* LaY2Al9 [R-3m]: r²SCAN E_f -0.4 eV per atom